First-principles data

With r2SCAN+rVV10, we obtain for Cu2Se3 (P63/mmc) a calculated density of 6.70 g cm⁻³, a decomposition energy ΔE_d (compound minus competing phases) of 146 meV/atom, an atomization energy per atom of 3.29 eV per atom and a density of states at the Fermi energy of 0.64 per eV per atom.
With r2SCAN+rVV10, we obtain for CaF4Li2 (I422) a volume per atom of 11 A^3/atom.
Calculations on NiO6W2 (Fm-3m) with r2SCAN+U yield a volume per atom of 12 A^3/atom.
Calculations on GaMn2Ni3 (P-3m1) with r²SCAN yield a net magnetic moment μ of 1.6 μ_B/atom.
With r²SCAN, we obtain for a (120)-oriented surface of Co4Ni (I4/m) a specific surface energy of 2.6 J/m².
Calculations on LaNaO6V2 (Fm-3m) with r²SCAN yield a formation energy from the elements of -2.9 eV per atom.
As measured, GeSeTe (α) has a density of 5.6 g/cm³. Calculations on GeSeTe (F-43m) with r2SCAN+rVV10 yield a calculated density of 6.11 g cm⁻³, a decomposition energy ΔE_d (compound minus competing phases) of 141 meV/atom, an atomization energy per atom of 3.12 eV per atom and a density of states at the Fermi energy of 0.55 per eV per atom.
Calculations on AlB23Si5 (P1) with r2SCAN+rVV10 yield a compression modulus of 171 GPa.
Calculations on Bi2GePo2Te2 (R-3m) with r2SCAN with spin-orbit coupling yield an E_inv (r2SCAN, negative for inverted bands) of -0.25 eV.
Calculations on Nd2O6TiV (C2/c) with r²SCAN yield a volume per atom of 12 A^3/atom.
Calculations on SrNiF6 (R-3) with r²SCAN yield a net magnetic moment μ of 0.0 μ_B/atom.
With r2SCAN+U, we obtain for the (310) surface of MnGeO4 (I41md) (remark: may be polar) a specific surface energy of 1.4 J/m².